DFT-LDA predicts that WB2 (R-3m) has a ΔEf of -0.38 eV per atom.

PET-OMat-S (machine-learned potential) gives Li2CdSiTe4 (I-42m) a ΔEf of -0.54 eV per atom.

SCAN+rVV10 predicts that LiMgPdSn-type CoFeCrGe (remark: doubtful: it includes the strain energy of another functional's geometry) has a ΔEf of -0.07 eV per atom.

DFT (r2SCAN) gives Na3VTe4 (P-43m) a ΔEf of -0.68 eV per atom.

SevenNet-l3i5 (machine-learned potential) predicts that V2CrC2 (Cmc21) has a ΔEf of -0.42 eV per atom.

hybrid DFT (HSE06) gives CdPbSTe (R3m) a ΔEf of -0.47 eV per atom.

DFT (r2SCAN) gives In3CuSb2Te2 (P-4m2) a ΔEf of -0.30 eV per atom.

hybrid DFT (HSE06) gives Al4CuNiMo2 (Amm2) a ΔEf of -0.24 eV per atom.

DFT (PBEsol) predicts that CoAuIn (Imma) has a ΔEf of 0.07 eV per atom.

BLYP gives SrSi4O9 (C2) (remark: doubtful: it includes the strain energy of another functional's geometry) a ΔEf of -2.86 eV per atom.

TM predicts that HfTa2S2Se4 (P3m1) (remark: doubtful: it includes the strain energy of another functional's geometry) has a ΔEf of -1.05 eV per atom.

SevenNet-0 (machine-learned potential) predicts that GdBaO6I (P312) has a ΔEf of -1.96 eV per atom.

DFT (r2SCAN) gives InHgCsCl6 (P312) a ΔEf of -1.39 eV per atom.

hybrid DFT (HSE06) predicts that Au6TiY (Pmm2) (remark: doubtful: it includes the strain energy of another functional's geometry) has a ΔEf of -0.51 eV per atom.

MACE-MPA-0 (machine-learned potential) predicts that CdPb2Br6 (P-31m) (remark: doubtful: it includes the strain energy of another functional's geometry) has a ΔEf of -1.06 eV per atom.

DFT (r2SCAN) predicts that Sc2CoSn (P4/mmm) (remark: doubtful: it relaxed to a cell whose proportions differ from the given one's by over 8%) has a ΔEf of -0.50 eV per atom.

DFT (r2SCAN) predicts that Cd6PbS3Se4 (R3m) has a ΔEf of -0.67 eV per atom.

PET-OMAD-S (machine-learned potential) predicts that Zr3AlS (Cmcm) (remark: doubtful: it relaxed to a cell whose proportions differ from the given one's by over 8%) has a ΔEf of -0.96 eV per atom.

MACE-MPA-0 (machine-learned potential) gives ordered In0.25Ga0.75As0.75Sb0.25 (R3m) a ΔEf of -0.22 eV per atom.

PET-MAD-S 1.6 (machine-learned potential) gives TlIF6 (R-3m) a ΔEf of -1.72 eV per atom.

DFT (r2SCAN) gives LiRbSiF6 (P312) a ΔEf of -3.39 eV per atom.

WC gives LiAgSc2 (Cmcm) (remark: doubtful: it includes the strain energy of another functional's geometry) a ΔEf of -0.07 eV per atom.

TPSS gives WHf3O8 (P-4m2) (remark: doubtful: it includes the strain energy of another functional's geometry) a ΔEf of -3.01 eV per atom.

DFT (PBEsol) predicts that VCu3Se2Te2 (I-4m2) has a ΔEf of -0.33 eV per atom.

DFT (r2SCAN) gives SnHgAg2S2Te2 (C2) a ΔEf of -0.23 eV per atom.

r2SCAN-L gives Au2MnGeSe4 (I-42m) (remark: doubtful: it includes the strain energy of another functional's geometry) a ΔEf of -0.18 eV per atom.

OFR2 predicts that SbTeSe3 (P2_1/m) (remark: doubtful: it includes the strain energy of another functional's geometry) has a ΔEf of -0.05 eV per atom.

MS-PBEl predicts that Li7Cu (C2/m) (remark: doubtful: it includes the strain energy of another functional's geometry) has a ΔEf of 0.02 eV per atom.

MACE-MPA-0 (machine-learned potential) gives SrBaGeS4 (P2_1/m) a ΔEf of -1.45 eV per atom.

RPA@r2SCAN predicts that Ta3Ti (Fm-3m) (remark: doubtful: it includes the strain energy of another functional's geometry) has a ΔEf of 0.08 eV per atom.

DFT (PBEsol) gives Sn2Sc6C (P-3m1) a ΔEf of -0.65 eV per atom.

PET-OMAD-S (machine-learned potential) gives BeHgZn2S4 (R3m) a ΔEf of -0.67 eV per atom.